triclinic HfZr₂S₅Te (P1, triclinic), (001)-plane biaxial strain: +2%; r²SCAN+D3(BJ); calculated direct band gap: 1.458 eV
tetragonal Mn₅Pt₄Au (P4/mmm, tetragonal); HLE17 (remark: not the ground state; doubtful); electron spin polarization in an energy window around E_F: -45.02 %
monoclinic SnSe (P2₁/m, monoclinic), uniaxially strained by -3% along [100]; r²SCAN+rVV10; orientationally averaged effective hole mass (harmonic average): 0.111 m0; E(ε) − E(0): 1.308 meV atom⁻¹; applied uniaxial stress (σ > 0 for tension): -0.524 GPa [observed: unstrained SnSe (orthorhombic, distorted NaCl, Pnma): hole mass 0.15 m_e]
BaCr3O4 (Cmmm); HSE06 hybrid DFT (remark: not the ground state); maximum site-projected spin moment: 3.573 μB
rhombohedral ordered Mg₀.₂₅Hg₀.₇₅S (R3m, rhombohedral), (0001)-plane biaxial strain: +1.6%; r2SCAN meta-GGA; calculated direct band gap: 0.313 eV
HfNb2MoC4 (C2/m), +1.5% uniaxial strain along [001]; PET-MAD-S 1.6 (machine-learned potential); cell volume per atom: 11.3 Å³ per atom
trigonal NbMo₃S₇Se (P3m1, trigonal); HSE06+D3(BJ); average DOS within approximately ±0.4 eV of the Fermi level: 0.165 states/eV per atom
monoclinic BiSeI (P2₁/m, monoclinic); rev-vdW-DF2; electron effective mass m*: 0.22 m0
orthorhombic HfRh₅ (Cmmm, orthorhombic), keeping the TiRh₅ lattice; LAK; average DOS within approximately ±0.2 eV of the Fermi level: 0.955 states/eV per atom
Zr4Cu3Ni5Sn4 (P-43m); HSE06 hybrid DFT (remark: doubtful: it includes the strain energy of another functional's geometry); E_form: -0.50 eV atom⁻¹
BaIrRh2In4 (R-3m); v2-sregTM; calculated bandgap: 0.00 eV
NbPd3Ge2 (P63/mmc); DFT (PBEsol); E_form: -0.40 eV atom⁻¹